Computed values

Compound; Symmetry; System; Method; Remark; Result
Ba2 Cl1 Lu1 O3; P4/nmm; -; DFT (r2SCAN); -; "ρ 6.364 g/cm3; avg. NN distance rNN 2.414 angstrom; a 4.330 angstrom; c-axis length 14.84 angstrom; mean distance d_avg of the 5 nearest atoms from the Lu site 2.169 angstrom"
Al2SeSCl2; P-1; -; PET-OMAD-S+D3(BJ) (machine-learned potential); doubtful: it relaxed to a cell whose proportions differ from the given one's by over 8%; cell volume per atom 23.0 Å³/atom
MgAuCu2; I4/mmm; -; TPSS; -; theoretical VBM–CBM gap 0.00 eV
rock-salt MgSe; Fm-3m; -3% uniaxial strain along [111]; PBEsol+D3; -; cell volume per atom 19.5 Å³/atom
Ca1 Cl1 I3 Rb2; Immm; -; DFT (r2SCAN); without LO-TO splitting; highest optical phonon frequency at Γ 285 cm⁻¹
Ba2 Li1; I4/mcm; -; PET-MAD-S 1.6 (machine-learned potential); -; "elastic tensor component C44 8.28 GPa; polycrystalline Poisson's ratio ν (Hill average) 0.199; longitudinal wave velocity of the polycrystalline aggregate 2.373 km s⁻¹; isotropic aggregate VS 1.454 km s⁻¹; elastic Debye temperature θD 129.6 K"
Ga1 Ge1 K1 S3 Se1; P1; -; DFT (LDA); -; cell volume per atom 25.8 Å³/atom
Sr3Sc2O6; I4/mmm; -1.2% biaxial strain in the (001) plane; DFT (PBEsol); -; cell volume per atom 14.5 Å³/atom
Al1 Fe2 Ge1; Fm-3m; -; DFT (PBEsol); -; "N(E) within ~0.2 eV of EF 0.867 states/eV per atom; mean magnitude of the group velocity on the Fermi surface 3.028 10⁵ m/s; spin polarisation in the vicinity of the Fermi level -17.18 %; maximum site-projected spin moment 0.119 μB"
Cd1 K2 Si1 Te4; I-42m; -; PET-MAD-S 1.6 (machine-learned potential); -; cell volume per atom 33.3 Å³/atom
Ir1 Mg1 Pb1 Sc1; F-43m; at the lattice parameters of MgScIrSn; SCAN; -; theoretical VBM–CBM gap 0.44 eV
Al4 As1 P2 Sb1; R3m; (0001) in-plane biaxial strain of +3%; DFT (r2SCAN); -; "ΔE vs. the undeformed cell 20.40 meV atom⁻¹; average in-plane stress (tensile positive) 4.508 GPa"